formula & symmetry & case & functional & result \\
\hline
NiTe & R-3m & +2% uniaxial strain along [1-100] & DFT (r2SCAN) & density of states within about 0.2 eV of the Fermi level 0.665 states/eV per atom; mean Fermi velocity 5.137 10⁵ m/s \\
Zr6MnIn2 & P-62m & - & OFR2 & density of states within about 0.2 eV of the Fermi level 1.051 states/eV per atom \\